Calculated properties

- rhodium monotelluride (RhTe) in P63/mmc, (10-11)-oriented single crystal, current direction [-12-10], completely diffuse boundary scattering at the surfaces: r2SCAN + a Boltzmann size-effect model (remark: not checked against measurements; its bulk resistivity comes from a calculation that missed its lab check) film resistivity ρ at t = 5 nm, T = 295 K 41.3 uOhm cm, film resistivity ρ at t = 10 nm, T = 295 K 34.3 uOhm cm, film resistivity ρ at t = 20 nm, T = 295 K 31.0 uOhm cm
- alpha-aluminum(III) oxide in R-3c, C at the O position paired with an O-site vacancy, charge -1, spin 1/2, about C1 symmetry, nucleus: Al with 5 O at 1.86 to 1.97 Å, with the most spin: HSE ²⁷Al quadrupolar coupling constant 4.05 MHz, ηQ 0.47, ∫(ρ↑ − ρ↓) dV over the atom's Voronoi cell 0.287 electrons, s-orbital spin population in the atom's PAW sphere 0.036 electrons, PAW-sphere p spin population of the atom 0.046 electrons, d-projected spin magnetization within the atom's PAW sphere 0.012 electrons
- Cl-covered Si(001)-2×1, reaction H(g) + Cl* → HCl(g) (abstraction by a radical) at a surface Ge atom next to Si, 2.36 nm² cell: HSE06-D3(BJ)//r2SCAN+rVV10 (remark: r2SCAN+rVV10 missed its lab check on barriers) energy barrier measured from the adsorbed state 0.15 eV, ETS relative to separated reactants 0.13 eV, Eb,rev referenced to the adsorbed products 1.12 eV, overall reaction barrier, maximum energy rise from any state to a subsequent state, including product desorption 0.16 eV
- Si(100)-(2×1) surface with all dimers doubly occupied by Cl (one per dimer atom), one impact of a neutral 50 eV Ar atom, incident at 75° from the normal, on a line that passes 1.52 Å from Cl 1.9 Å above the top and 0.90 Å from Cl 1.9 Å above the top, slab at 0 K, at the moment of the greatest force on the projectile: HSE06 on r2SCAN geometries (remark: not checked against measurements; one trajectory, not a mean) potential energy referenced to the undisturbed surface and a distant projectile 5.98 eV